Computed values

Task: estimate the RPBE//rev-vdW-DF2 result for the reaction ScCp2Cl* → Sc(cyclo[CCHCHCHCH])CpCl* + H* on Al/Sc-terminated Al3Sc(111) precovered with 10.3 Sc per nm² (2.03 nm² cell) (remark: the program warned about an electronic state; an adsorbed state may be short-lived; it may split as it lands; the surface itself rearranges).
Answer: E_a from the adsorbed reactant 0.54 eV

Task: estimate the r2SCAN+rVV10//rev-vdW-DF2 result for the reaction Al(hfac)I2* → AlI2* + hfac* on Al/Cu-terminated η2-CuAl(001) (axes b < c < a) (hfac: hexafluoroacetylacetonate) (remark: the same calculation in rev-vdW-DF2 missed its lab check; DFT didn't follow the whole path).
Answer: E_a from the adsorbed reactant 0.88 eV and apparent activation barrier, referenced to the gas-phase reactant -2.31 eV

Task: estimate the rev-vdW-DF2 result for *AlCl2I → *AlCl2 + *I on Ni2Al3(10-11) (Al-terminated) (remark: this method missed its lab check).
Answer: E_a from the adsorbed reactant 0.27 eV and apparent activation barrier, referenced to the gas-phase reactant -2.44 eV

Task: estimate the rev-vdW-DF2 result for H transfer from adsorbed H2O to the surface, leaving adsorbed OH, on Ir(211) already bearing 1.6 MeCp ligands per square nanometer (periodic surface cell of 1.82 square nanometres) (remark: this method missed its lab check on clean surfaces' barriers).
Answer: E_a from the adsorbed reactant 0.55 eV and reverse barrier height, E_b,rev, from products at infinite separation on the surface 1.30 eV

Task: estimate the r2SCAN+rVV10//rev-vdW-DF2 result for the reaction Si3H8* → SiH3SiH2* + SiH3* on Si-terminated CoSi2(111) precovered with 1.3 iPr-amd per nm² (1.49 nm² cell, iPr-amd: N,N'-diisopropylacetamidinate) (remark: the same calculation in rev-vdW-DF2 missed its lab check on clean surfaces' barriers; a lower path, on which other bonds change too, may exist; only an estimate, as no saddle converged).
Answer: E_a from the adsorbed reactant 0.43 eV, reverse barrier height, E_b,rev, from products at infinite separation on the surface 2.20 eV and apparent activation barrier, referenced to the gas-phase reactant 0.05 eV

Task: estimate the optB88-vdW//rev-vdW-DF2 result for the reaction Ru(cymene)(chd)* → Ru(chd)* + cymene* on Ru(10-15) precovered with 5.9 O per nm² (1.69 nm² cell, chd: 1,3-cyclohexadiene, cymene: p-cymene) (remark: the same calculation in rev-vdW-DF2 missed its lab check on clean surfaces' barriers; the layer rearranges into a higher form than its reference, and a lower one may exist; an adsorbate's ring lies on the surface, and has nearly left its metal; an adsorbed state may be short-lived; it may split as it lands; the barrier may be far too high, as the path may not begin at the reactant's lowest pose; the search may have missed a lower arrangement of the layer; the path may rise further; only an estimate, as no saddle converged).
Answer: E_a from the adsorbed reactant 0.57 eV

Q: What does r2SCAN+rVV10//rev-vdW-DF2 give for the reaction TiI4* → TiI3* + I* on Al-terminated γ-TiAl(110) precovered with 8.8 CH3 per nm² (periodic surface cell of 1.37 square nanometres) (remark: the same calculation in rev-vdW-DF2 missed its lab check on clean surfaces' barriers; the surface itself rearranges; the energy of spin polarization is rev-vdW-DF2's; the layer rearranges into a lower form than its reference; the layer has a lower arrangement that the search missed; counts from the reactant's rearranged layer; the search may have missed a lower arrangement of the layer; may include a further rebuilding of the surface; the layer is metastable; the slab's lower magnetic state isn't used; DFT didn't follow the whole path)?
A: The E_a from the adsorbed reactant is 0.46 eV.

Q: What does RPBE//rev-vdW-DF2 give for the reaction Al(CH3CH(CH2)CH3)2I* → Al(CH3CH(CH2)CH3)I* + CH3CH(CH2)CH3* on Al/Cu-terminated θ-CuAl2(101)?
A: The E_a from the adsorbed reactant is 0.51 eV and the apparent activation barrier, referenced to the gas-phase reactant is 0.32 eV.

Task: estimate the optB88-vdW//rev-vdW-DF2 result for the reaction Ni(tmeda)Cl2* → NiCl2* + tmeda* on Al/Ni-terminated NiAl(110) precovered with 6.1 Cl per nm² (1.64 nm² cell, tmeda: tetramethylethylenediamine) (remark: the same calculation in rev-vdW-DF2 missed its lab check on clean surfaces' barriers; the barrier may be too high, as the path starts above the reactants' lowest state; the search may have missed a lower arrangement of the layer; the path may rise further; only an estimate, as no saddle converged).
Answer: E_a from the adsorbed reactant 0.77 eV

Task: estimate the rev-vdW-DF2 result for the dissociation of adsorbed SiH3N(CH3)2 into adsorbed SiH2N(CH3)2 and adsorbed H on the Si-terminated (011) surface of IrSi (b < a < c setting) precovered with 5.1 F per nm² (periodic surface cell of 1.57 square nanometres) (remark: this method missed its lab check on clean surfaces' barriers; it may split as it lands; only an estimate, as no saddle converged).
Answer: E_a from the adsorbed reactant 0.17 eV

Task: estimate the RPBE//rev-vdW-DF2 result for the reaction Si(CH3)(OC(CH3)(CHC(CH3)(O)))* → acac* + SiCH3* on Pt(111) (acac: acetylacetonate).
Answer: E_a from the adsorbed reactant 0.66 eV

Task: estimate the r2SCAN+rVV10//rev-vdW-DF2 result for the reaction Ta(NH3)I* → Ta(NH2)(HI)* on N-terminated ε-TaN(10-11) (remark: the same calculation in rev-vdW-DF2 missed its lab check; the path's real top is probably higher; only an estimate, as no saddle converged).
Answer: E_a from the adsorbed reactant 1.78 eV